DFT results

a free-standing (110) film of 6 cation layers cut from tetragonal (P42/nmc) ZrO2, indexed on a 3.6 × 3.6 × 5.2 Å cell, with 1 × (O replaced by 2 Cl) on each face per 26 Å² cell | one-shot HSE06 on r²SCAN+rVV10 orbitals and geometries (remark: not checked against measurements; it may have no barrier to the lower form; only metastable) | surface energy σ (mean of both faces, relative to the crystal and free HCl and H2O at 0 K): 1.04 J m⁻² | energy measured from bulk monoclinic (P21/c) and reservoirs of free HCl and H₂O at 0 K: 382.3 meV per cation | reaction energy ΔE_r of the pristine film with HCl, releasing H₂O, per O replaced by 2 Cl (negative if favourable): -1.233 eV | ionisation energy minus that of the adsorbate-free film (taken from the bulk valence band edge, mean of both sides): 0.91 eV
t-HfO₂ (110) slab in vacuum (P42/nmc, 8 cation layers), hkl in the 3.6 × 3.6 × 5.2 Å cell setting, 2 H₂O/26 Å² adsorbed on each face | r²SCAN on r²SCAN+rVV10 geometries (remark: the same calculation in r2SCAN+rVV10 missed its lab check; it may have no barrier to the lower form; only metastable) | surface energy σ (mean of both faces, relative to the crystal and free H2O at 0 K): -0.29 J m⁻² | ΔE per adsorbed H₂O with respect to the clean film (negative when adsorption is favored): -1.740 eV
freestanding (101)-oriented Hf₀.₅Zr₀.₅O₂ thin film 8 cation layers thick, cut from the ferroelectric orthorhombic Pca2_1 phase, polarization along the c axis, alternating Hf/Zr layers, per 37 Å² surface cell: 1 adsorbed H₂O per side, 1 H⁺ moved from the positive to the negative side | r²SCAN on r²SCAN+rVV10 geometries (remark: not checked against measurements) | surface energy σ (mean of both faces, relative to the crystal and free H2O at 0 K): 0.88 J m⁻² | energy above the monoclinic bulk (space group P21/c), with H₂O referenced to the free molecule at 0 K: 306.7 meV per cation | polymorph energy of the bulk from which the slab was cut, measured from the monoclinic (P21/c) bulk: 54.6 meV per cation | H₂O adsorption energy per cell relative to the bare film (negative = favorable): -4.930 eV